Calculations on the V_Si–B complex in Ni3Si (trinickel silicide) (Pm-3m) with RPBE on rescaled r2SCAN geometries (remark: not checked against measurements) yield a log₁₀ cv for 50% B trapping at 100 °C (cv in vacancies per host atom) of -27.5, a log₁₀ cv for 50% B trapping at 400 °C (cv in vacancies per host atom) of -16.5 and a log₁₀ cv for 50% B trapping at 800 °C (cv in vacancies per host atom) of -11.5.
Calculations on the V_Ti–B complex in titanium aluminum carbide Ti2AlC (P63/mmc) with r2SCAN+rVV10 on rescaled r2SCAN geometries (remark: not checked against measurements; the lone vacancy reconstructs, with one Al atom moved from its own site to a site of Ti) yield a log₁₀ cv for 50% B trapping at 100 °C (cv in vacancies per host atom) of -10.0, a log₁₀ cv for 50% B trapping at 400 °C (cv in vacancies per host atom) of -5.2 and a log₁₀ cv for 50% B trapping at 800 °C (cv in vacancies per host atom) of -3.0.
With DFT-r2SCAN, we obtain for the V_Rh–B complex in RhAl (rhodium aluminide) (Pm-3m) (remark: not checked against measurements) a log₁₀ cv for 50% B trapping at 100 °C (cv in vacancies per host atom) of -20.7, a log₁₀ cv for 50% B trapping at 400 °C (cv in vacancies per host atom) of -11.9 and a log₁₀ cv for 50% B trapping at 800 °C (cv in vacancies per host atom) of -7.9.
Calculations on the V_N–B complex in TiN (titanium nitride) (Fm-3m) with PBEsol on rescaled r2SCAN geometries (remark: not checked against measurements) yield a log₁₀ cv for 50% B trapping at 100 °C (cv in vacancies per host atom) of -63.9, a log₁₀ cv for 50% B trapping at 400 °C (cv in vacancies per host atom) of -35.2 and a log₁₀ cv for 50% B trapping at 800 °C (cv in vacancies per host atom) of -21.9.
With PBEsol on rescaled r2SCAN geometries, we obtain for the V_Ni–B complex in NiAl (nickel monoaluminide) (Pm-3m) (remark: not checked against measurements) a log₁₀ cv for 50% B trapping at 100 °C (cv in vacancies per host atom) of -18.4, a log₁₀ cv for 50% B trapping at 400 °C (cv in vacancies per host atom) of -10.6 and a log₁₀ cv for 50% B trapping at 800 °C (cv in vacancies per host atom) of -7.0.
Calculations on the V_Al–B complex in Ni3Al (trinickel aluminide) (Pm-3m) with r2SCAN+rVV10 on rescaled r2SCAN geometries (remark: not checked against measurements; run without spin, though r2SCAN would give the crystal moments) yield a log₁₀ cv for 50% B trapping at 100 °C (cv in vacancies per host atom) of -11.3, a log₁₀ cv for 50% B trapping at 400 °C (cv in vacancies per host atom) of -7.4 and a log₁₀ cv for 50% B trapping at 800 °C (cv in vacancies per host atom) of -5.5.
Calculations on the V_C–B complex in TiC (titanium carbide) (Fm-3m) with PBEsol on rescaled r2SCAN geometries (remark: not checked against measurements) yield a log₁₀ cv for 50% B trapping at 100 °C (cv in vacancies per host atom) of -17.2, a log₁₀ cv for 50% B trapping at 400 °C (cv in vacancies per host atom) of -9.6 and a log₁₀ cv for 50% B trapping at 800 °C (cv in vacancies per host atom) of -6.1.
Calculations on the V_Al–B complex in CuAl2 (copper dialuminide) (I4/mcm) with DFT-r2SCAN (remark: not checked against measurements) yield a log₁₀ cv for 50% B trapping at 100 °C (cv in vacancies per host atom) of -7.7, a log₁₀ cv for 50% B trapping at 400 °C (cv in vacancies per host atom) of -4.4 and a log₁₀ cv for 50% B trapping at 800 °C (cv in vacancies per host atom) of -2.8.
Calculations on the bound vacancy–boron pair in Co (cobalt) (P63/mmc) (FM) with r2SCAN on rescaled RPBE geometries (remark: not checked against measurements; this functional tends to overestimate metals' moments) yield a log₁₀ cv for 50% B trapping at 100 °C (cv in vacancies per host atom) of -26.5, a log₁₀ cv for 50% B trapping at 400 °C (cv in vacancies per host atom) of -15.5 and a log₁₀ cv for 50% B trapping at 800 °C (cv in vacancies per host atom) of -10.5.
Calculations on the V_Ti–B complex in TiAl3 (titanium trialuminide) (I4/mmm) with PBEsol on rescaled r2SCAN geometries (remark: not checked against measurements; a site further from the vacancy may bind it more) yield a log₁₀ cv for 50% B trapping at 100 °C (cv in vacancies per host atom) of -5.1, a log₁₀ cv for 50% B trapping at 400 °C (cv in vacancies per host atom) of -3.5 and a log₁₀ cv for 50% B trapping at 800 °C (cv in vacancies per host atom) of -2.8.
With PBEsol on rescaled r2SCAN geometries, we obtain for the V_Ru–B complex in RuAl (ruthenium aluminide) (Pm-3m) (remark: not checked against measurements) a log₁₀ cv for 50% B trapping at 100 °C (cv in vacancies per host atom) of -14.6, a log₁₀ cv for 50% B trapping at 400 °C (cv in vacancies per host atom) of -9.0 and a log₁₀ cv for 50% B trapping at 800 °C (cv in vacancies per host atom) of -6.4.
Calculations on the V_Os–B complex in OsAl intermetallic (Pm-3m) with PBEsol on rescaled r2SCAN geometries (remark: not checked against measurements) yield a log₁₀ cv for 50% B trapping at 100 °C (cv in vacancies per host atom) of -13.2, a log₁₀ cv for 50% B trapping at 400 °C (cv in vacancies per host atom) of -8.1 and a log₁₀ cv for 50% B trapping at 800 °C (cv in vacancies per host atom) of -5.8.